DFT results

bare Cu(110) slab, surface Cu atom (bonded to 7 Cu, and to C of the adsorbate; 0.1 Å above the adsorbate-free surface's top heavy atom; Cu-Cu 2.46 to 2.54 Å, Cu-adsorbate C 2.08 Å) beside the adsorbed product of the step CoCp(CO)2 → Co(C5H5)(CO)* + CO*, 0.93 nm⁻² coverage / RPBE ΔSCF on r2SCAN+rVV10 geometries (remark: its lab check passed, but had no case like this; the product may have lower forms) / Cu 2p3/2 core-level binding energy relative to E_F (calibrated against one experimental peak): 932.79 eV / ΔE_B(Cu 2p3/2) relative to the substrate line: -0.02 eV
a-HfO2/ML-WSe2, O atom (bonded to 3 Hf at 2.03 to 2.18 Å; 2.7 Å from the defect's centre; 6.3 Å into the amorphous HfO2 from the other interface) at interstitial H (charge -1; 6.6 Å into the amorphous HfO2 from the interface) in a stack / HSE06 ΔSCF on HSE06+D3(BJ) geometries (remark: atoms' shifts narrowly missed their lab check; one small model of the interface; includes a wider rearrangement of the stack) / O 1s core-electron binding energy shift (ΔCEBE), zeroed at the interior average of the amorphous HfO2 film without the defect: -0.11 eV